Calculated properties

Compound; Symmetry; Case; Theory; Remark; Result
LaMgSi2; I41/amd, #141; (110) surface plane, 7.6 Å thin film; r2SCAN meta-GGA; -; "mean distance to the closest neighbouring atom 2.616 Å; geometric slab thickness excluding atomic radii 6.083 Å; minimum distance between any two atoms 2.279 Å"
Zn4SiGe3O12; Cm, #8; -; r2SCAN meta-GGA; -; ΔHf -1.92 eV atom⁻¹
NiRb2Cl5; I4mm, #107; -; r2SCAN meta-GGA; -; "shear modulus (VRH average) 7.43 GPa; VRH-averaged elastic modulus E 19.13 GPa; single-crystal elastic constant C11 23.20 GPa; single-crystal elastic constant C12 9.26 GPa; single-crystal elastic constant C13 12.01 GPa; single-crystal elastic constant C33 21.73 GPa"
CuIrBa; C2/m, #12; substitutional calcium on the barium site (Ca_Ba), substituted fraction x = 1/12; r2SCAN meta-GGA; -; "lattice parameter a 11.69 Å; unit-cell edge length b 4.438 Å; c lattice constant 6.111 Å; mean distance between the dopant and its 11 nearest neighbours 3.322 Å; volumetric strain based on volume per atom -1.334 %"
AlIn4PSb4; Imm2, #44; (100) surface plane, 4.4 Å thin film; HSE06 hybrid DFT; -; "mean distance to the closest neighbouring atom 2.610 Å; geometric slab thickness excluding atomic radii 3.039 Å; minimum distance between any two atoms 2.290 Å"
RuCr4; I4/m, #87; (100) surface plane, 12.8 Å thin film; HSE06 hybrid DFT; -; density of states N(E) averaged over approximately EF ± 0.2 eV 0.656 states/eV per atom
VNbO4; Pmma; neutral O interstitial, 24-atom cell, from the pure elements; DFT (PBEsol); -; formation enthalpy -1.64 eV
Nb3Ir4Zn; P4/mmm; -; r2SCAN meta-GGA; -; "lattice parameter a 2.890 Å; c lattice constant 14.68 Å; density 15.08 g/cc; mean distance to the closest neighbouring atom 2.722 Å; minimum distance between any two atoms 2.641 Å"
ZnTi5Sb2; I4/mcm, #140; (101) surface plane, 11.4 Å thin film; r2SCAN meta-GGA; -; WF 3.76 eV
GeO2 (germanium dioxide); Pnma, #62; (100) surface plane, 9.7 Å thin film; HSE06 hybrid DFT; -; IP 8.16 eV
Pt4RhV5; P4/mmm, #123; (101) surface plane, 10.6 Å thin film; r2SCAN+SOC; -; WF 4.48 eV
Sc8TeSe3; Amm2, #38; -; r2SCAN+SOC; doubtful: it includes the strain energy of another functional's geometry; excess enthalpy over a mechanical mixture of I4/mmm Sc2Te and I4/mmm Sc2Se 16.29 meV per atom
Ni2YLaGe4; C2, #5; -; r2SCAN+rVV10; -; density of states N(E) averaged over approximately EF ± 0.4 eV 0.390 states/eV per atom
6H-silicon carbide; -; substitutional iridium on the silicon site (Ir_Si) (site 2 of 3), substituted fraction x = 1/24; AM05; doubtful: the moment doesn't fit the electron count, so bands are partly filled on this k-mesh; "total spin magnetic moment of the cell 0.500 Bohr magnetons; largest atomic spin magnetic moment 0.186 Bohr magnetons"
InCuAgSc; F-43m, #216; substitutional cobalt on the copper site (Co_Cu), substituted fraction x = 1/8; DFT (PBEsol); doubtful; total spin magnetic moment of the cell 0.761 Bohr magnetons
Ca2PoTe; P4/mmm; -; GAM; -; cell volume per atom 36.0 Å³/atom
Al6N5P; P31m; neutral N vacancy (site 2 of 2), 36-atom cell, from the pure elements; DFT (PBEsol); -; formation enthalpy 5.06 eV
Ni2SeS3; -; freestanding sheet; HSEsol; -; electron affinity (EA) 5.08 eV
NaCd2InS4; I-42m; (100) surface, 9.0 Å film; HSE06 hybrid DFT; -; "mean distance to the closest neighbouring atom 2.470 Å; geometric slab thickness excluding atomic radii 9.016 Å; minimum distance between any two atoms 2.385 Å"
Al4Cu3AgTi4; Amm2, #38; -; SCAN+rVV10; -; "density of states N(E) averaged over approximately EF ± 0.4 eV 0.531 states/eV per atom; spin polarisation near the Fermi level 0.21 %; largest atomic spin magnetic moment 1.072 Bohr magnetons"
CaMgSi2P4; I-4; (100) surface, 9.5 Å film; HSE06 hybrid DFT; -; electron affinity (EA) 4.48 eV
GaTi3O; Cmcm, #63; (110) surface plane, 8.9 Å thin film; DFT-LDA; doubtful: it includes the strain energy of another functional's geometry; surface energy per unit area 2.42 J m-2
Al2Ag2Ba; P4/nmm, #129; -; r2SCAN meta-GGA; -; density of states N(E) averaged over approximately EF ± 0.4 eV 0.576 states/eV per atom
HfGeN2O; Cm; Si substituting for N (next to 2 Ge and 1 Hf), 1 in 14; HSE06 hybrid DFT; -; "computed maximum bandgap in the neighbourhood of the Fermi energy 1.902 eV; computed HOMO-LUMO energy gap ΔEHL 1.902 eV; total spin magnetic moment of the cell 1 Bohr magnetons; largest atomic spin magnetic moment 0.352 Bohr magnetons"